crystal & system & method & remark & result \\
\hline
amorphous SiO$_{2}$ with 4.1 OH groups/nm² & surface O atom (bonded to H and Si, and to Hf of the adsorbate; 0.3 Å below the adsorbate-free surface's top heavy atom) beside the adsorbed product of the step O-H* + O-Hf(OMe)3* → (O)2Hf(OMe)2* + MeOH (earlier: Hf(OMe)4 monomer binds at O-H and loses OMe as MeOH), coverage 0.69 per nm² & r2SCAN+rVV10 & one small patch, and a learned potential made the glass; the surface is metastable, as it has a lower form; the product may have lower forms & bond length O-H 0.97 Å; bond length O-Si 1.68 Å; bond length O-Hf (to the adsorbate) 2.40 Å \\
amorphous Al$_{2}$O$_{3}$ with 7.2 OH groups/nm² & surface O atom (bonded to H and 2 Al; donating an H bond to O; 2.5 Å below the adsorbate-free surface's top heavy atom) beside intact adsorbed SiH2, coverage 0.90 per nm² & r2SCAN+rVV10 & one small patch, and a learned potential made the glass; the surface is metastable, as it has a lower form; at best metastable, as a reacted form is lower; a bond of the surface opens & bond length O-H 1.00 Å; shortest bond length O-Al 1.79 Å; longest bond length O-Al 1.80 Å; hydrogen-bond length from H to its acceptor (donated to O) 1.71 Å \\